Simulation summary

The reaction O-[C4H12NSi]* + TiCl4 → O-TiCl3* + [C4H12NSi]Cl at a full inhibitor layer of bis(dimethylamino)dimethylsilane (bound by SiMe2(NMe2)2 + H* → SiC4H12N* + C2H7N; 2.1 per nm²), less one molecule per cell, on OH-terminated amorphous SiO2 (4.1 OH nm⁻²) (1.45 nm² cell) was studied in rev-vdW-DF2//r2SCAN+rVV10 (remark: not checked against measurements; one patch of a glass that a learned potential made; the reference layer relaxed to a lower form; the slab has a lower form), where its transition-state energy relative to the separated reactants equals 1.35 eV, its activation barrier relative to the adsorbed state equals 1.62 eV, its reaction energy to the adsorbed products, relative to the separated reactants equals 0.15 eV and its ΔEr for non-interacting reactants going to non-interacting products equals 0.43 eV.